First-principles data

LaOsSi₃ (space group I4mm, No. 107), biaxial ε_∥ = -3%, (001) plane
functional: r²SCAN
min. optical phonon freq. at Γ (imag. as negative): 128.1 1/cm

Hf₂ZrSSe₅ (space group P3m1, No. 156)
functional: rVV10
min. optical phonon freq. at Γ (imag. as negative): 18.92 1/cm

Mg2Zn3Se4Te (space group R3m), -3.6% uniaxial strain along [1-100], other dimensions held
functional: HSE06
min. optical phonon freq. at Γ (imag. as negative): 26.10 1/cm

Ti₂RhPtGa₂ (space group P6̄m2, No. 187)
functional: PBEsol
min. optical phonon freq. at Γ (imag. as negative): 41.67 1/cm
phonon-limited basal-plane resistivity at 300 K: 37.67 μΩ·cm
c-axis resistivity due to electron-phonon scattering at 300 K: 17.57 μΩ·cm
electron-phonon coupling strength λ: 0.563
average distance an electron travels between collisions at 300 K: 4.620 nm

Sn₂GeSi (space group Pmm2, No. 25)
functional: AM05
min. optical phonon freq. at Γ (imag. as negative): 52.14 1/cm

Sr₃InO (space group Pm3̄m, No. 221), in the Ba₃InO lattice
functional: r²SCAN
min. optical phonon freq. at Γ (imag. as negative): -49.09 1/cm

CaCoS₂O₈ (space group C2/m, No. 12)
functional: r²SCAN
min. optical phonon freq. at Γ (imag. as negative): -44.05 1/cm

CrB-type ScSi (space group Cmcm)
functional: CHGNet 0.3.0 (machine-learned potential)
min. optical phonon freq. at Γ (imag. as negative): 79.39 1/cm

Pd4Ge (space group Cmmm)
functional: PBEsol
min. optical phonon freq. at Γ (imag. as negative): 106.0 1/cm

N (space group P63/mmc)
functional: BEEF-vdW
min. optical phonon freq. at Γ (imag. as negative): -49.89 1/cm

rock-salt YN (space group Fm-3m), -3% uniaxial strain along [001]
functional: PBEsol
min. optical phonon freq. at Γ (imag. as negative): 116.9 1/cm

MgScInAl (space group Pmmm, No. 47)
functional: PET-OMat-S (machine-learned potential)
min. optical phonon freq. at Γ (imag. as negative): 137.8 1/cm

AlB2-type NbB₂, biaxial ε_∥ = +1.6%, (101̄0) plane
functional: vdW-DF3-opt2
min. optical phonon freq. at Γ (imag. as negative): 383.3 1/cm

Zr₂V₂C₃Si (space group Imm2, No. 44)
functional: PET-MAD-S 1.6 (machine-learned potential)
min. optical phonon freq. at Γ (imag. as negative): -72.06 1/cm

Zr₂CoSi₂ (space group C2/m, No. 12)
functional: PET-MAD-S 1.6 (machine-learned potential)
min. optical phonon freq. at Γ (imag. as negative): 120.1 1/cm

Sr₂NH (space group P3̄m1, No. 164)
functional: PBEsol
min. optical phonon freq. at Γ (imag. as negative): 112.7 1/cm

Cs2YbCl4 (space group I4/mmm)
functional: PBEsol
min. optical phonon freq. at Γ (imag. as negative): 35.57 1/cm

Na₂MgHgF₆ (space group R3, No. 146), uniaxial strain ε = -0.5% along [11̄00]
functional: r²SCAN
min. optical phonon freq. at Γ (imag. as negative): 104.7 1/cm
one-third of the trace of the high-frequency dielectric tensor: 2.213
polarization-averaged long-wavelength refractive index: 1.488

Te (space group P3₁21, No. 152)
functional: PET-OMat-S (machine-learned potential)
min. optical phonon freq. at Γ (imag. as negative): 77.76 1/cm

PbSnO₃ (space group R3̄, No. 148)
functional: PBEsol
min. optical phonon freq. at Γ (imag. as negative): 85.48 1/cm

BaRh2Sb (space group R-3m)
functional: PBEsol
min. optical phonon freq. at Γ (imag. as negative): 57.39 1/cm
phonon-limited basal-plane resistivity at 300 K: 20.34 μΩ·cm
c-axis resistivity due to electron-phonon scattering at 300 K: 118.7 μΩ·cm
electron-phonon coupling strength λ: 0.294
average distance an electron travels between collisions at 300 K: 7.684 nm

In₂Al₂NAs₃ (space group Cm, No. 8)
functional: r²SCAN
min. optical phonon freq. at Γ (imag. as negative): 50.39 1/cm

BaSc2O2 (space group I4/mmm)
functional: HSE06
min. optical phonon freq. at Γ (imag. as negative): 47.13 1/cm

ZrSn₂S₅Se (space group P3m1, No. 156)
functional: MACE-MPA-0+D3(BJ) (machine-learned potential)
min. optical phonon freq. at Γ (imag. as negative): 25.12 1/cm